First-principles data

Compound	Space group	System	Method	Remark	Common logarithm of the vacancy content per matrix atom that puts half of the C in C–vacancy complexes at 100 °C	Common logarithm of the vacancy content per matrix atom that puts half of the C in C–vacancy complexes at 400 °C	Common logarithm of the vacancy content per matrix atom that puts half of the C in C–vacancy complexes at 800 °C
Rh	No. 225	C at a vacancy trap site	r2SCAN+rVV10 on rescaled r2SCAN geometries	not checked against measurements	-8.3	-5.0	-3.4
Nb	No. 229	C at a vacancy trap site	RPBE on rescaled r2SCAN geometries	not checked against measurements	-5.8	-3.6	-2.6
CoSi	No. 198	carbon trapped by the silicon vacancy	PBEsol on rescaled r2SCAN geometries	not checked against measurements	-45.1	-25.4	-16.2
Ru	P63/mmc	C trapped at a vacancy	RPBE on rescaled r2SCAN geometries	not checked against measurements	-12.3	-7.3	-4.9
TaN	No. 187	carbon trapped by the tantalum vacancy	PBEsol on rescaled r2SCAN geometries	not checked against measurements	-38.2	-21.2	-13.3
RhAl	No. 221	carbon trapped by the aluminum vacancy	r2SCAN	not checked against measurements	-8.2	-4.9	-3.4
Pd	No. 225	C at a vacancy trap site	r2SCAN	not checked against measurements; run without spin, though r2SCAN would give the crystal moments; a site further from the vacancy may bind it more	-1.3	-1.0	-0.9
TiSi	Pnma	C trapped at a vacancy of Si	r2SCAN+rVV10 on rescaled r2SCAN geometries	not checked against measurements	-35.7	-20.2	-13.0
Ni2Al3	P-3m1	C trapped at a vacancy of Al, the lowest of the inequivalent Al sites	r2SCAN	not checked against measurements	-23.2	-13.3	-8.8
OsAl	No. 221	carbon trapped by the aluminum vacancy	RPBE on rescaled r2SCAN geometries	not checked against measurements; the lone vacancy reconstructs, with one Os atom moved from its own site to a site of Al	-9.4	-5.1	-3.2
RuAl	No. 221	carbon trapped by the aluminum vacancy	r2SCAN+rVV10 on rescaled r2SCAN geometries	not checked against measurements; the lone vacancy reconstructs, with one Ru atom moved from its own site to a site of Al	-15.8	-8.7	-5.5
Ir	No. 225	C at a vacancy trap site	PBEsol on rescaled r2SCAN geometries	not checked against measurements	-16.2	-9.4	-6.2